We ran r²SCAN on ZrMoN (P4/nmm) and found that its mean density of states in a window of roughly ±0.2 eV centred on E<sub>F</sub> is 0.398 states/eV per atom, its orientationally averaged unscreened plasma frequency is 5.013 eV, its basal-plane Drude plasma energy ħω_p is 5.158 eV, its Drude plasma energy ħω_p along the c axis is 4.707 eV, its directionally averaged resistivity–mean free path product is 12.44 10⁻¹⁶ Ω m² and its basal-plane ρλ is 12.20 10⁻¹⁶ Ω m².
We ran r2SCAN+D4 on In4BiSb3 (I4mm) (at 1 GPa) and found that its mean density of states in a window of roughly ±0.2 eV centred on E<sub>F</sub> is 0.288 states/eV per atom.
When Zr<sub>4</sub>AlN<sub>3</sub> (Pm-3m) is calculated with LDA, the mean density of states in a window of roughly ±0.2 eV centred on E<sub>F</sub> is 0.341 states/eV per atom.
We ran r2SCAN+D3(BJ)-ATM on TiPd<sub>5</sub>Si<sub>4</sub> (P4/mmm) and found that its mean density of states in a window of roughly ±0.2 eV centred on E<sub>F</sub> is 0.476 states/eV per atom, its spin polarization around the Fermi energy is 2.75 % and its largest local magnetic moment (spin contribution) is 0.909 μ_B.
We ran GGA-PBEsol on Sc<sub>3</sub>As<sub>2</sub>S (Immm) (-3% equibiaxial strain in (100)) (remark: doubtful: the average over energy may be far from the value at the Fermi level itself, and can even change the other way) and found that its mean density of states in a window of roughly ±0.2 eV centred on E<sub>F</sub> is 0.287 states/eV per atom.
We ran WC on Ta<sub>3</sub>As (Pm-3n) (using the V<sub>3</sub>As cell parameters) (remark: doubtful) and found that its mean density of states in a window of roughly ±0.2 eV centred on E<sub>F</sub> is 0.365 states/eV per atom.
When Nb<sub>5</sub>Mo<sub>3</sub> (Cmmm) is calculated with HSE06, the mean density of states in a window of roughly ±0.2 eV centred on E<sub>F</sub> is 0.723 states/eV per atom.
When Sr<sub>2</sub>Cu<sub>2</sub>InSi (P4mm) is calculated with r²SCAN, the mean density of states in a window of roughly ±0.2 eV centred on E<sub>F</sub> is 0.465 states/eV per atom, the orientationally averaged unscreened plasma frequency is 4.001 eV, the basal-plane Drude plasma energy ħω_p is 4.710 eV, the Drude plasma energy ħω_p along the c axis is 1.909 eV, the directionally averaged resistivity–mean free path product is 18.67 10⁻¹⁶ Ω m² and the basal-plane ρλ is 13.41 10⁻¹⁶ Ω m².
When MnCo (Pm-3m) is calculated with WC, the mean density of states in a window of roughly ±0.2 eV centred on E<sub>F</sub> is 0.887 states/eV per atom, the average Fermi velocity is 3.230 10⁵ m/s, the spin polarization around the Fermi energy is 82.19 % and the largest local magnetic moment (spin contribution) is 2.739 μ_B.
We ran r2SCAN+rVV10 on Cd<sub>2</sub>Ni<sub>3</sub>Si (R-3m) (using the Mg<sub>2</sub>Ni<sub>3</sub>Si cell parameters) and found that its mean density of states in a window of roughly ±0.2 eV centred on E<sub>F</sub> is 0.376 states/eV per atom.
We ran r²SCAN on VCu (Pmma) and found that its mean density of states in a window of roughly ±0.2 eV centred on E<sub>F</sub> is 0.736 states/eV per atom, its average Fermi velocity is 3.542 10⁵ m/s, its orientationally averaged unscreened plasma frequency is 4.898 eV and its directionally averaged resistivity–mean free path product is 9.126 10⁻¹⁶ Ω m².
When HfMoC<sub>2</sub> (P6<sub>3</sub>/mmc) is calculated with r2SCAN+SOC, the mean density of states in a window of roughly ±0.2 eV centred on E<sub>F</sub> is 0.031 states/eV per atom.
When ZrIrCuIn (F-43m) is calculated with LDA, the mean density of states in a window of roughly ±0.2 eV centred on E<sub>F</sub> is 0.714 states/eV per atom and the average Fermi velocity is 3.699 10⁵ m/s.
We ran GGA-PBEsol on ZrZnBi (I4/mmm) and found that its mean density of states in a window of roughly ±0.2 eV centred on E<sub>F</sub> is 0.489 states/eV per atom, its Voigt–Reuss–Hill shear modulus is 39.00 GPa, its VRH Young's modulus is 99.56 GPa, its elastic modulus C<sub>11</sub> is 104.0 GPa, its elastic modulus C<sub>12</sub> is 63.20 GPa and its elastic modulus C<sub>13</sub> is 47.32 GPa.
We ran r2SCAN+SOC on LaTiIr2Ga (I-4m2) and found that its mean density of states in a window of roughly ±0.2 eV centred on E<sub>F</sub> is 0.783 states/eV per atom.
When WV3N4 (Pmm2) is calculated with r²SCAN, the mean density of states in a window of roughly ±0.2 eV centred on E<sub>F</sub> is 0.312 states/eV per atom.
When Y<sub>3</sub>PdAg<sub>2</sub> (P4/mmm) (using the Y<sub>3</sub>PdZn<sub>2</sub> cell parameters) is calculated with LDA, the mean density of states in a window of roughly ±0.2 eV centred on E<sub>F</sub> is 0.741 states/eV per atom.
We ran OFR2 on Zr3ScCd4 (I4mm) (on the lattice of Zr3ScAu4) and found that its mean density of states in a window of roughly ±0.2 eV centred on E<sub>F</sub> is 0.539 states/eV per atom.
When Ru5Cu (P-6m2) is calculated with HISS+SOC, the mean density of states in a window of roughly ±0.2 eV centred on E<sub>F</sub> is 0.663 states/eV per atom.
We ran HSE06 on La6As3P (Cm) (+1% uniaxial strain along [100]) and found that its mean density of states in a window of roughly ±0.2 eV centred on E<sub>F</sub> is 0.478 states/eV per atom, its E<sub>strained</sub> − E<sub>unstrained</sub> is 0.571 meV/atom and its axial stress under uniaxial loading (tensile positive) is 0.527 GPa.
When Ni<sub>3</sub>CuAl<sub>4</sub> (P4/mmm) is calculated with HSE06, the mean density of states in a window of roughly ±0.2 eV centred on E<sub>F</sub> is 0.222 states/eV per atom.
We ran HSE06 on zirconium monosulfide (P4/nmm) (+0.8% equibiaxial strain in (110)) and found that its mean density of states in a window of roughly ±0.2 eV centred on E<sub>F</sub> is 0.561 states/eV per atom.
We ran MS-PBEl on NbCu2 (Immm) (remark: doubtful: the k-mesh, or the interpolation on it, may be too coarse) and found that its mean density of states in a window of roughly ±0.2 eV centred on E<sub>F</sub> is 0.508 states/eV per atom and its average Fermi velocity is 4.034 10⁵ m/s.
We ran r2SCAN+rVV10 on VAu<sub>3</sub> (P4/mmm) (using the NbAu<sub>3</sub> cell parameters) and found that its mean density of states in a window of roughly ±0.2 eV centred on E<sub>F</sub> is 0.892 states/eV per atom and its average Fermi velocity is 3.731 10⁵ m/s.